LaIrPdGe2 (P4/nmm)
functional: r2SCAN
free-carrier plasma energy without interband screening: 4.33 eV
lowest principal unscreened plasma frequency: 2.65 eV
energy of the lowest plasmon mode: 15.38 eV
−Re(ε)/Im(ε) at a wavelength of 633 nm: 0.50
solar absorptance of an opaque sample: 41 %
daylight transmittance of a 10 nm film: 45 %

Hf2Ni2Zn3 (C2/m)
functional: r2SCAN
C46: -7.3 GPa

Sc2Os5B4 (Pbam)
functional: r2SCAN
average volume per atom: 11.8 Å^3/atom

ordered Sr0.5Ca1.5Pb (Pmc2_1)
functional: r2SCAN
computed lowest direct bandgap including spin-orbit interaction: 0.31 eV

Na2BiInSe4 (P2/m)
functional: r²SCAN+rVV10
density-of-states mass of conduction electrons: 0.26 m0
conduction-band effective DOS at 300 K: 3.4e+18 per cm³
energy separation to the next conduction band: 1.00 eV
effective mass of a hole (m*h): 0.78 m0
density of states effective mass of holes: 1.7 m0
NV (300 K): 5.5e+19 per cm³

SrPtIn (P21/m)
functional: r2SCAN
computed E_gap: 0.00 eV

MgGaCrO4 (P4_122)
functional: r²SCAN+U
shear elastic modulus: 82.2 GPa
Young's modulus E: 215 GPa
Poisson ratio: 0.31
D_calc: 4.80 g cm⁻³
B: 186 GPa
universal elastic anisotropy (AU): 0.65

Cs2NiPu3O12 (R-3m)
functional: r2SCAN
heat of formation: -2.32 eV per atom

Na2UO3(TeO3) (R3)
functional: r²SCAN shifted to the HSE06 gap
long-wavelength refractive index: 2.24
clamped-ion dielectric permittivity ε(∞): 5.00
optical constant n at 589 nm: 2.39
long-wavelength birefringence: 0.035
Δn at 589 nm: 0.048
absorption threshold for vertical transitions at α = 1 μm⁻¹: 3.09 eV

C18H15FO (Pc)
functional: r²SCAN+rVV10
⟨q_Bader⟩(C): 0.05 e
⟨q_Bader⟩(H): 0.06 e
⟨q_Bader⟩(O): -1.06 e
⟨q_Bader⟩(F): -0.68 e

SnBiSb (P3m1)
functional: r²SCAN+rVV10
absolute value of the nuclear quadrupole coupling constant of antimony: 24.4 MHz
highest nuclear quadrupole resonance frequency of antimony: 7.33 MHz

BaHgF4 (C2/c)
functional: r2SCAN
average Bader volume per Ba atom: 23.8 Å^3
average Bader volume per Hg atom: 19.8 Å^3
average Bader volume per F atom: 15.7 Å^3